With DFT (r2SCAN), we obtain for Sc9GaAl2 (P4/mmm) a site moments (Ga) of -0.08 μB and a site moments (Al) of -0.06 μB. With DFT (r2SCAN), we obtain for Mg2In3 (R-3m) a volume of 23.9 Å³ per atom.